Simulation summary

formula, symmetry, method, bulk modulus [GPa], lab value
HfPdCuGe₂, I4̄m2, PET-OMat-S (machine-learned potential), 136, -
Nb₃Ru, Pm3̄n, r2SCAN meta-GGA, 220, -
W2SiC, Imm2, GGA-PBEsol, 243, -
rock-salt SrS, Fm-3m, r2SCAN meta-GGA, 52, bulk modulus 58 GPa
P₄Te₃, R3̄m, GGA-PBEsol, 65, -
Ca₂Mg₃Pd₂, C2/m, HSE06 hybrid DFT, 46, -
Sc₂SeO, R3̄m, HSE06 hybrid DFT, 123, -
Ta₂Ga₅Co, C222, MACE-MPA-0 (machine-learned potential), 155, -
WMoRhAl₉, P312, GGA-PBEsol, 144, -
PtAu₂Zn, P4/mmm, HSE06 hybrid DFT, 169, -
KLuTe₂, R3̄m, GGA-PBEsol, 31, -
CdPbC₄N₄S₄, C2, SevenNet-l3i5 (machine-learned potential), 6, -
CuPdAg4, Pmmm, EAM (force field), 119, -
VWIrPt, Pmmm, HSE06 hybrid DFT, 327, -
MgScHf, P4/nmm, MACE-MPA-0 (machine-learned potential), 53, -
AgCdVSO₃, P1, r2SCAN meta-GGA, 28, -
In3AlAs2Sb2, Pmm2, GGA-PBEsol, 51, -
KNa₂P, Fm3̄m, SevenNet-l3i5+D3(BJ) (machine-learned potential), 28, -
Cd₂CuInS₄, I4̄2m, PET-MAD-S 1.6 (machine-learned potential), 64, -
HfNb₃P₄, Pm3̄m, HSE06 hybrid DFT, 179, -
Rh₂ZnAl, P4/mmm, MACE-MPA-0 (machine-learned potential), 173, -
CdHg₂S₂Se, Cmc2₁, GAM, 40, -
PtZnSi, P4/nmm, GGA-PBEsol, 140, -
KGaSnSeS₃, P1, SevenNet-l3i5 (machine-learned potential), 15, -